Sr4Sn4O11 [Pm] by r2SCAN + spin-orbit coupling (remark: The undoped crystal's own electrons and holes change the coefficient by 10 μV/K or more up to 10¹⁹ per cm³ at 600 K and up to 10²⁰ at 900 K, and the second set's often at heavier doping and lower temperature too. Those values, of which some even have their sign reversed, hang on the gap, and on giving electrons and holes the same relaxation time. r2SCAN usually makes a gap too narrow. HSE06 gives these bands a gap of 0.64 eV) → undoped electrical conductivity normalised by relaxation time τ (third principal axis, 300 K) 0.0034 ×10¹⁸ per Ω m s, undoped electrical conductivity normalised by relaxation time τ (third principal axis, 600 K) 0.18 ×10¹⁸ per Ω m s, undoped electrical conductivity normalised by relaxation time τ (third principal axis, 900 K) 0.82 ×10¹⁸ per Ω m s
ZnCN2 [R-3m], electrons by HSE06 + spin-orbit coupling → peak thermoelectric power factor per relaxation time at 300 K 11 ×10¹⁰ W/(m K² s), peak thermoelectric power factor per relaxation time at 600 K 30 ×10¹⁰ W/(m K² s), peak thermoelectric power factor per relaxation time at 900 K 55 ×10¹⁰ W/(m K² s)